First-principles data

OH/H-terminated AlN(10-10) (one OH on each top-layer Al, one H on each top-layer N), Al atom (bonded to 3 Cl, and to O of the surface) of intact adsorbed AlCl3, coverage 1.08 × 10¹⁴ cm⁻²
functional: r2SCAN+rVV10
remark: the surface is metastable, as it has a lower form; a bond of the surface opens
distance from Al to its nearest bonded Cl neighbour: 2.15 Å
maximum Al–Cl bond length: 2.18 Å
d(Al–O_surf): 1.70 Å
z − z(top heavy atom of the adsorbate-free surface): 1.6 Å